Ca4Al3GaAs4O4 (space group P1, triclinic)
functional: DFT-HSE06
calculated lowest direct band-gap energy E_dir: 2.741 eV
hole effective mass (harmonic mean over directions): 0.694 m_e

InBPSb (space group P21/m, monoclinic)
functional: DFT-r2SCAN
remark: doubtful: it relaxed to a cell whose proportions differ from the given one's by over 8%
D(E) averaged from about 0.2 eV below to about 0.2 eV above EF: 0.360 states/eV per atom

Co2RhAl3 (space group P4/mmm, tetragonal)
functional: AM05+SOC
D(E) averaged from about 0.2 eV below to about 0.2 eV above EF: 0.457 states/eV per atom
largest atomic spin magnetic moment: 0.012 μ_B

MgCdSe2 (space group Pmn21, orthorhombic)
functional: DFT-HSE06
heat of formation: -1.01 eV per atom

Na2InAlSeS3 (space group P1, triclinic)
functional: DFT-PBEsol
compression modulus: 30 GPa

K2InH5 (space group P4/mmm, tetragonal)
functional: DFT-PBEsol
mean atomic volume: 17.2 Å³ per atom

PdAl (space group Pmmn), on the lattice of NiAl
functional: DFT-PBEsol
calculated E_gap: 0.00 eV

Ag4SiGeS6 (space group Cm, monoclinic)
functional: revTPSS
calculated lowest direct band-gap energy E_dir: 0.366 eV

In2GaN2As (space group P3m1, trigonal)
functional: DFT-HSE06
remark: without LO-TO splitting
top zone-centre optical mode: 611 cm-1

HfSnS4 (space group P3m1, trigonal)
functional: rev-vdW-DF2
calculated lowest direct band-gap energy E_dir: 1.682 eV

Rh3ZnGa2 (space group P4/mmm, tetragonal)
functional: DFT-PBEsol
heat of formation: -0.66 eV per atom

BaSrZnTeO6 (space group Cm, monoclinic)
functional: BLYP
remark: doubtful: it includes the strain energy of another functional's geometry
Sr2ZnTeO6–Ba2ZnTeO6 mixing energy (C2/m endmembers as reference): 14.24 meV atom⁻¹

ScMg2 (space group Cmcm, orthorhombic)
functional: DFT-HSE06
D(E) averaged from about 0.2 eV below to about 0.2 eV above EF: 0.526 states/eV per atom

Zn3PI3 (space group Pm, monoclinic)
functional: DFT-HSE06
calculated lowest direct band-gap energy E_dir: 3.020 eV

Pb2NiN2 (space group I4/mmm, tetragonal), on the lattice of Ca2NiN2
functional: DFT-PBEsol
remark: doubtful: it relaxed to a cell whose proportions differ from the given one's by over 8%
D(E) averaged from about 0.4 eV below to about 0.4 eV above EF: 0.749 states/eV per atom
maximum zone-centre vibrational frequency of the computational cell: 534.9 cm-1

molybdenum ditelluride (space group P-6m2, hexagonal)
functional: rVV10
calculated E_gap: 0.73 eV
measured: MoTe2 (2H, P63/mmc): band gap = 1.0 eV